| formula | system | method | r(C···H) of the scissile bond in the transition structure [Å] | TS imaginary mode frequency with a frozen slab (absolute value) [1/cm] | transition-state net Bader charge of the adsorbate [e] | ΔE_ZPE‡ for the forward reaction [eV] |
|---|---|---|---|---|---|---|
| the reaction Ru(C2H5)Cp(CO)2* → Ru(cyclo[CCHCHCHCH])(C2H5)(CO)2* + H* on Ru(0001) precovered with 1.3 (Cp) per nm² | 1.59 nm² cell | rev-vdW-DF2 | 1.44 | 727 | -1.25 | -0.16 |